Computed values

* PtGeSi (P-62m): PBEsol ΔH_f -0.2 eV atom⁻¹
* Ca2 F1 In1 O3 (P4/nmm): optB86b-vdW (remark: doubtful: it includes the strain energy of another functional's geometry) ΔH_f -2.7 eV atom⁻¹
* intermetallic BaAgZn₂ (R3̄m): LDA mean atomic volume 24 Å3/atom
* Pd1 Si3 Ti4 (P4/mmm): HSE06 calculated band gap 0.0 eV
* LaNiRuSn2 (I-4m2): TM mean atomic volume 21 Å3/atom
* wurtzite gallium(III) phosphide, -2.25% biaxial strain in the (11-20) plane, other dimensions held: GFN1-xTB (tight binding) energy difference ΔE with respect to the unstrained lattice 12.57 meV per atom, direction-averaged in-plane stress σ_ip (positive for tension) -4.126 GPa
* A15 V3Ge (Pm-3n), -1.5% uniaxial strain along [001], other dimensions held: HSE12s (remark: without LO-TO splitting) top zone-centre optical mode 337 cm⁻¹
* Cd1 Hg2 Se1 Te2 (Cm): PET-OMat-S (machine-learned potential) mean atomic volume 35 Å3/atom
* Ni5Ge (P-1): PBEsol density ρ 9.432 g/cm^3, mean nearest-neighbour distance 2.444 Å, average distance from Ge to its 12 nearest neighbors 2.483 Å
* L12 Pt₃Sn: PBEsol density of states within about 0.2 eV of the Fermi energy 0.309 states/eV per atom, Fermi velocity averaged over the Fermi surface 3.112 10⁵ m/s
* ruthenium sesquioxide (Ru₂O₃) (R3̄c): r²SCAN mean atomic volume 10 Å3/atom
* intermetallic MgRh₅ (P6̄2m), +1% biaxial strain in the (0001) plane: r²SCAN minimum optical phonon frequency ω_min at the Γ point (imaginary modes negative) 129.2 cm⁻¹
* C1 N2 Nb2 Ti1 (I4/mmm): r²SCAN calculated band gap 0.0 eV
* intermetallic Nb₂VAu₂ (I4/mmm): MACE-MPA-0 (machine-learned potential) ΔH_f -0.1 eV atom⁻¹
* lead niobium oxide (PbNbO₃) (Pm3̄m): AM05 (remark: without LO-TO splitting) top zone-centre optical mode 540 cm⁻¹
* Ga2In2AlN5 (R-3m), on the lattice of Sc2In2AlN5: MACE-MPA-0 (machine-learned potential) minimum optical phonon frequency ω_min at the Γ point (imaginary modes negative) -151.1 cm⁻¹
* Ag2 Al1 Ga1 Te6 Zn2 (P1), at 6 GPa: r²SCAN calculated band gap 1.0 eV
* aluminum selenide (AlSe₂) (P1̄): rVV10 largest normal-mode wavenumber at the simulation cell's Brillouin-zone center 431.6 cm⁻¹
* intermetallic WRh (P4/nmm): LDA stiffness matrix element C33 408.3 GPa, stiffness matrix element C44 159.4 GPa, Poisson's ratio ν_H in the Hill approximation 0.341, polycrystalline longitudinal sound velocity 5.406 km/s, S-wave velocity of the polycrystalline material 2.652 km/s, θ_D from the mean sound velocity 365.1 K
* NaHTe (P21/m): AM05 mean atomic volume 24 Å3/atom
* Ga4 P1 Sb3 (R3m): r²SCAN (remark: without LO-TO splitting) top zone-centre optical mode 345 cm⁻¹
* intermetallic ScRhZn₄ (F4̄3m), +2.4% uniaxial strain along [001]: SevenNet-0 (machine-learned potential) mean atomic volume 15 Å3/atom
* MgBeGeSiAs4 (I-4), on the lattice of MnBeGeSiAs4: PBEsol (remark: without LO-TO splitting) top zone-centre optical mode 504 cm⁻¹
* TlNiF6 (R-3): PBEsol (remark: without LO-TO splitting) top zone-centre optical mode 514 cm⁻¹
* Sc4La3BiO12 (P1): MACE-MPA-0 (machine-learned potential) mean atomic volume 14 Å3/atom
* Ge1 Se3 Sn2 (P3m1), +0.8% biaxial strain in the (11-20) plane: SOGGA11 mean atomic volume 24 Å3/atom
* cadmium zinc sulfide (CdZn₃S₄) (Amm2), on the lattice of MgZn3S4: r²SCAN minimum optical phonon frequency ω_min at the Γ point (imaginary modes negative) 47.41 cm⁻¹, average high-frequency dielectric constant 5.473, long-wavelength refractive index n_∞ averaged over polarisation directions 2.340
* intermetallic NbRu₂Mo₃ (Amm2): HSE06 mean atomic volume 15 Å3/atom
* As5 Mo6 P1 (P6̄2m): HSE06 (remark: without LO-TO splitting) top zone-centre optical mode 376 cm⁻¹
* intermetallic WAl (I4₁/amd): PBEsol density of states within about 0.4 eV of the Fermi energy 0.321 states/eV per atom, ΔE relative to P4/nmm 68.08 meV per atom
* intermetallic Hf₂NiAl₃ (R3̄m): r²SCAN ρλ figure of merit for c-axis transport 10.92 10⁻¹⁶ Ω m²
* titania (TiO₂) (Pna2₁), on the lattice of GeO2: HSE06 mean nearest-neighbour distance 1.792 Å, average Ti-site bond length (4 nearest neighbors) 1.797 Å